Calculated properties

Q: What does SevenNet-0 (machine-learned potential) give for VNbO4 (space group Cmmm) (-1.2% uniaxial strain along [100])?
A: The energy relative to the unstrained cell is 1.826 meV/atom and the uniaxial stress, positive in tension is -4.176 GPa.

Task: estimate the PET-OMat-S (machine-learned potential) result for MnS (space group I-4m2) (-2.25% biaxial strain in the (001) plane) (remark: doubtful).
Answer: energy relative to the unstrained cell 3.321 meV/atom and mean in-plane stress, positive in tension -1.048 GPa